With r²SCAN+U, we obtain for La2CoFeO6 [C2/m] a density of 6.82 g/cm³. With r2SCAN, we obtain for Cs2MnI4 [P2_1/m] a formation energy of -1.4 eV/atom. With r²SCAN+rVV10, we obtain for NbS2ICl [Cm] a magnetic moment of 0.0 μB/atom. With r2SCAN, we obtain for LaAlSiH [I4_1md] (element: H) a theoretical band gap with all the H removed of 0.00 eV. Calculations on lithium triborate (LiB3O5) [P1] with HSE06 yield a theoretical band gap of 8.5 eV. In the lab, LiB3O5 (Pna21) shows a band gap of 7.78 eV (298 K, direct). With r²SCAN+U, we obtain for NaV2F5 [Imm2] a formation energy of -2.8 eV/atom. With r2SCAN, we obtain for CsBi2F7 [R-3m] a theoretical band gap of 5.1 eV. With DD-r²SCANH with spin-orbit coupling, we obtain for La2BrCl2 [C2/m] an excess of the least direct gap over the band gap by DD-r2SCANH of 0.07 eV. With r²SCAN+rVV10, we obtain for Gd3O2Cl5 [P2_1/m] a theoretical least direct gap of 3.14 eV. With r2SCAN, we obtain for LiTa(BO3)2 [R-3] a magnetic moment of 0.0 μB/atom. With r²SCAN+rVV10, we obtain for potassium lutetium sulfide (KLuS2) [R-3m] a density of 4.76 g/cm³, an energy above competing phases of -195 meV/atom and a cohesive energy of 5.07 eV/atom. Calculations on RbRuBr3 [Pm-3m] with r²SCAN+rVV10 yield a density of 5.06 g/cm³ and a cohesive energy of 3.18 eV/atom.